First-principles data

face-centered cubic Au / optB88-vdW / density of states within about 0.2 eV of the Fermi level 0.285 states/eV per atom / mean Fermi velocity 13.71 10⁵ m/s / shear modulus (Hill average) 23.86 GPa / Young's modulus (Hill average) 67.89 GPa / elastic constant C11 161.9 GPa / elastic constant C12 139.4 GPa [observed: shear modulus = 27.5 GPa, Young's modulus = 78 GPa (293 K), C11 = 186 GPa (single crystal, 298 K, adiabatic), C12 = 157 GPa (single crystal, 298 K, adiabatic)]
ClGe₄H₄N, nanosheet / SCAN / theoretical smallest direct gap 1.571 eV
ordered HfSiSe₀.₅S₀.₅ in P4mm, No. 99, +1.5% uniaxial strain along [001], other dimensions held / DFT (PBE) / mean distance to the nearest neighbour 2.645 Å / shortest distance from Se to its first shell of neighbours 2.746 Å / longest distance from Se to its first shell of neighbours 2.746 Å
ordered W₀.₅Mo₀.₅N in P-3m1, No. 164, -1.5% biaxial strain in the (0001) plane, other dimensions held / r2SCAN meta-GGA / density of states within about 0.2 eV of the Fermi level 0.420 states/eV per atom / mean Fermi velocity 7.687 10⁵ m/s
La₂O₆PbSn in R-3, No. 148 / DFT-LDA / lowest optical phonon at the zone centre (negative if imaginary) 89.21 cm⁻¹
Ag₅In₃Sn₄ in Pmm2, No. 25 / DFT (PBEsol) / volume 22 Å³/atom
PbWO5 in Pmm2, at 8 GPa / DFT (PBEsol) / theoretical band gap 0.3 eV
ordered NiGe₀.₂₅Si₀.₇₅ in Pm, No. 6 / PET-OMat-S (machine-learned potential) (remark: without LO-TO splitting) / highest zone-center phonon 391 cm-1